Calculated properties

c-GaN with 10^15 cm⁻³ of Mg incorporated during growth (1100 °C, anion share 1, 10^0 bar hydrogen) and a subsequent anneal at 1000 °C was studied in VASP (PBEsol with hybrid band edges) (remark: hydrogen from H2 or its compound with the anion, whichever gives it the lower chemical potential), where its acceptor ionization energy equals 0.127 eV.
AlN:Mg (N_Mg = 10^16 cm⁻³, T<sub>growth</sub> = 1250 °C, anion share = 1) was studied in VASP (PBEsol), where its acceptor ionization energy equals 0.253 eV.
WSe2, doped with 10^20.3 cm⁻³ Nb, grown at 1100 °C with anion share 0.8 was studied in HSE06 with PBEsol spin-orbit shift, where its acceptor ionization energy equals 0.139 eV.
GaAs, doped with 10^17.85 cm⁻³ Ge, grown at 1000 °C with anion share 0 and 10^−3.5 bar of hydrogen, annealed at 350 °C was studied in HSE (33% exact exchange) with charged-cell correction, where its acceptor ionization energy equals 0.0522 eV.
Within VASP (PBEsol), Cu2O, doped with 10^18 cm⁻³ Na, grown at 880 °C with anion share 0.5 and 10^0 bar of hydrogen (remark: hydrogen from H2 or its compound with the anion, whichever gives it the lower chemical potential) is found to have an acceptor ionization energy of 0.145 eV.
CuInSe<sub>2</sub> with Mg impurities at 10^18 cm⁻³, obtained under growth conditions of T = 400 °C, anion share 1 and Cu share 1 was studied in VASP (PBEsol), where its acceptor ionization energy equals 0.0386 eV and its dopant supersaturation equals -0.375 eV.
Within HSE (25% exact exchange in Si, 33% in Ge), silicon with boron and phosphorus concentrations of 10^19.9 and 10^16 cm⁻³ respectively, grown at 1200 °C under a hydrogen partial pressure of 10^−4 bar and post-annealed at 600 °C is found to have an acceptor ionization energy of 0.0283 eV.
Within VASP (PBEsol with hybrid band edges), GaSb:Be (N_Be = 10^20.7 cm⁻³, T<sub>growth</sub> = 700 °C, anion share = 1) is found to have an acceptor ionization energy of 0.0101 eV and a common logarithm of the solubility per cubic centimeter of 20.13.
Within HSE06 with charged-cell correction, niobium-doped WSe<sub>2</sub> containing 10 mol% WS<sub>2</sub>, with a dopant concentration of 10^20.7 cm⁻³, grown at 1100 °C and anion share 0.8 is found to have an acceptor ionization energy of 0.143 eV.
CuGaO<sub>2</sub> with Mg impurities at 10^19.65 cm⁻³, obtained under growth conditions of T = 600 °C, anion share 0.67 and Cu share 1 was studied in HSE06 with PBEsol spin-orbit and vibrational shifts, where its acceptor ionization energy equals 0.452 eV.
Ga<sub>2</sub>O<sub>3</sub> doped with magnesium (10^19.8 cm⁻³) and silicon (10^17.8 cm⁻³) at a growth temperature of 950 °C and an anion share of 1 was studied in our DFT code (r2SCAN), where its acceptor ionization energy equals 0.385 eV.
SnS doped with sodium (10^20.1 cm⁻³) and antimony (10^19.8 cm⁻³) at a growth temperature of 420 °C and an anion share of 1 was studied in HSE (33% exact exchange), where its acceptor ionization energy equals 0.00140 eV.
1125 °C-grown Si with 10^19.8/cm³ Ga doping was studied in HSE (25% exact exchange in Si, 33% in Ge), where its acceptor ionization energy equals 0.0513 eV.
CuInSe2 with 30% CuGaSe2, doped with 10^19 cm⁻³ Na, grown at 580 °C with anion share 0.9 and copper share 0.6 was studied in our DFT code (r2SCAN), where its acceptor ionization energy equals 0.0393 eV, its common logarithm of the solubility per cubic centimeter equals 18.85 and its dopant supersaturation equals 0.0254 eV.
Within HSE (33% exact exchange) with charged-cell correction, SnO, doped with 10^17 cm⁻³ Na, grown at 450 °C with anion share 0 is found to have an acceptor ionization energy of 0.0606 eV.
BAs with 15% BP, doped with 10^19.25 cm⁻³ Be, grown at 900 °C with anion share 0.15 was studied in HSE06 (33% exact exchange in cubic BN) with charge corrections, where its acceptor ionization energy equals 0.0538 eV.
CuI, doped with 10^17 cm⁻³ Zn, grown at 350 °C with anion share 0.77 was studied in HSE (33% exact exchange) with PBEsol spin-orbit shift, where its acceptor ionization energy equals 0.150 eV.
Within HSE (25% exact exchange, 33% in cubic BN), beryllium-doped c-BN grown at 1700 °C (anion share 1) with a doping level of 10^19.4 cm⁻³ is found to have an acceptor ionization energy of 0.251 eV.
phosphorus-doped CuGaSe<sub>2</sub> with a dopant concentration of 10^19 cm⁻³, grown at 850 °C and a hydrogen partial pressure of 10^0 bar with anion and copper shares of 1 and 1 respectively was studied in VASP (PBEsol with hybrid band edges), where its acceptor ionization energy equals 0.0408 eV, its compensating charge density (log10 of the value in cm⁻³) equals 20.38 and its dopant supersaturation equals -0.197 eV.
Within HSE (25% exact exchange in Si, 33% in Ge), 800 °C-grown Ge with 10^20/cm³ Ga doping is found to have an acceptor ionization energy of 0.00983 eV.
Within VASP (PBEsol with hybrid band edges), lithium-doped ZnTe containing 40 mol% MgTe, with a dopant concentration of 10^17.3 cm⁻³, grown at 1000 °C and anion share 0.8 is found to have an acceptor ionization energy of 0.110 eV and a dopant supersaturation of -0.884 eV.
CuScO<sub>2</sub> with Mg impurities at 10^15 cm⁻³, obtained under growth conditions of T = 1100 °C, anion share 0 and Cu share 1 was studied in VASP (PBEsol with hybrid band edges), where its acceptor ionization energy equals 0.256 eV.
SnS:Na (N_Na = 10^18.6 cm⁻³, T<sub>growth</sub> = 300 °C, anion share = 1) was studied in HSE (33% exact exchange), where its acceptor ionization energy equals 0.00140 eV.
(AlN)_(1−x)(GaN)_x with x = 3% (Mg doping 10^15.8 cm⁻³, In co-doping 10^19 cm⁻³, growth temp. 1100 °C, anion share 1) was studied in VASP (PBEsol with hybrid band edges), where its acceptor ionization energy equals 1.20 eV.
Within HSE (33% exact exchange) with Kumagai-Oba correction, ZnTe, doped with 10^18.02 cm⁻³ Cu, grown at 550 °C with anion share 1 is found to have an acceptor ionization energy of 0.0978 eV.
Within HSE (25% exact exchange in Si, 33% in Ge), Si, doped with 10^20.4 cm⁻³ Ga and 10^20 cm⁻³ Sn, grown at 1200 °C with 10^−3 bar of hydrogen is found to have an acceptor ionization energy of 0.0513 eV.
Within HSE06 with charged-cell correction, WS<sub>2</sub>:Nb (N_Nb = 10^20.55 cm⁻³, T<sub>growth</sub> = 900 °C, anion share = 0.8) is found to have an acceptor ionization energy of 0.177 eV.
GeO<sub>2</sub> doped with gallium (10^16.3 cm⁻³) and bismuth (10^16 cm⁻³) at a growth temperature of 600 °C and an anion share of 1 was studied in VASP (PBEsol), where its acceptor ionization energy equals 0.112 eV.
a solid solution of 47% Ge in Si grown at 900 °C and containing 10^19.5 Ga dopant atoms per cm³ was studied in HSE (25% exact exchange in Si, 33% in Ge), where its acceptor ionization energy equals 0.0318 eV.
GaSb incorporating 40% AlSb and 10^19.33 zinc atoms per cm³, grown at 700 °C with anion share 0 under a hydrogen pressure of 10^−3 bar and subsequently heat-treated at 350 °C was studied in VASP (PBEsol with hybrid band edges), where its acceptor ionization energy equals 0.0198 eV and its common logarithm of the solubility per cubic centimeter equals 19.85.
Within HSE (33% exact exchange) with PBEsol spin-orbit shift, zinc-doped GaSb with a dopant concentration of 10^19.38 cm⁻³, annealed at 400 °C after growth at 600 °C, an anion share of 0.6 and a hydrogen partial pressure of 10^−1 bar is found to have an acceptor ionization energy of 0.0106 eV.
Within VASP (PBEsol with hybrid band edges), GeO<sub>2</sub> incorporating 5% SnO<sub>2</sub> and 10^17.8 gallium atoms per cm³, grown at 800 °C with anion share 1 under a hydrogen pressure of 10^−1 bar and subsequently heat-treated at 750 °C (remark: hydrogen from H2 or its compound with the anion, whichever gives it the lower chemical potential) is found to have an acceptor ionization energy of 0.205 eV.